First-principles data

According to r2SCAN+rVV10, orthorhombic LiSCN (space group Amm2, No. 38) has a formation energy of -0.25 eV/atom.